gaseous [Sn(NMe2)2]2
functional: PBE0-D3(BJ)
shortest Sn-N bond in the coordination sphere of the central atom: 2.055 Å
longest center-to-ligand Sn-N distance: 2.286 Å
intrinsic atomic orbital partial charge on the central tin: 0.68 e
q_Bader(Sn), central atom: 1.15 e
central atom–central atom distance: 3.414 Å

gaseous Sn(NEtMe)2⁺, doublet, cation of: bis(ethylmethylamido)tin
functional: ωB97X-D3(BJ)
length of the shortest bond between central Sn and ligand N: 1.983 Å
longest Sn–N distance from the central atom to a ligand: 2.279 Å
angle between two Sn–N bonds: 91 °